Calculated properties

r²SCAN gives a sheet of InSbTe3 (remark: doubtful) an ionization energy of 5.38 eV.
PBE predicts that the (11-20) surface of AuInTe2 [R3m] (9.1 Å film) has an ionization energy of 4.81 eV.
PBE+D3(BJ) gives a 2D form of ordered Hf₀.₅Ti₀.₅S₂ [P2/m] (1 ML) an ionization energy of 6.00 eV.
PBE gives the (100) surface of alpha-CdSO4 [Pmn21] (13.0 Å film) an ionization energy of 7.46 eV.
PBE predicts that the (112̄0) surface plane of GaAl₂P₃ [P3m1] (3.9 Å slab) has an ionization energy of 5.89 eV.
PW91 predicts that the (010) surface plane of Ta₂O₅ [Cmmm] (19.7 Å slab) has an ionization energy of 5.68 eV.
PBEsol gives a 2D form of WSeTe (remark: doubtful) an ionization energy of 5.33 eV.
PBEsol predicts that the (11-20) surface of CdSnPAs [R3m] (4.2 Å film) has an ionization energy of 5.34 eV.
PBE+D3(BJ) predicts that the (110) surface of zinc-blende BP [F-43m] (8.0 Å film) has an ionization energy of 5.74 eV.
PW91 gives the (100) surface plane of LaAlO₃ [I4/mcm] (10.8 Å slab) an ionization energy of 6.21 eV.
SCAN predicts that the (001) surface plane of rock salt MgO (4.3 Å slab) has an ionization energy of 5.51 eV. Experiment gives MgO (Fm-3m) an ionisation energy of 6.7 eV (MIES).
PBE gives the (100) surface plane of ordered Sn₀.₅Ge₀.₅O₂ [Cmmm] (6.5 Å slab) an ionization energy of 8.02 eV.
HSE06 predicts that the (110) surface of zinc-blende TiC [F-43m] (8.3 Å film) (remark: doubtful: the step to a band edge, which was taken from another method's bands, may not hold here) has an ionization energy of 3.81 eV.
revPBE predicts that a 2D form of CdI2-type NiO₂ (thickness of 2 layers) has an ionization energy of 7.82 eV.
PBE0@PBE predicts that the (110) surface plane of zinc blende InP [F4̄3m] (12.4 Å slab) has an ionization energy of 5.91 eV. Measurements on the (110) surface of InP (F-43m) find an ionisation energy of 5.69 eV ((110) face, photothreshold).
LDA gives a sheet of VReSe4 an ionization energy of 5.44 eV.